DFT results

| Crystal | Case | Method | Remark | Shortest Al–O distance between the molecule and an inhibitor (Al in the molecule, O in the inhibitor) [Å] | Elevation of the precursor's Al above the highest non-hydrogen atom of the undisturbed layer [Å] | Bader net charge of the adsorbate [e] |
|---|---|---|---|---|---|---|
| bare Ru(0001) surface | isopropoxodimethylaluminium adsorbed on a full inhibitor layer of acetic acid (bound by AcOH → C2H3O2* + ½ H2; 7.6 per nm²), 1.57 nm² cell | r²SCAN+rVV10 | the inhibitors move aside, over an unknown barrier | 1.84 | 1.8 | 0.01 |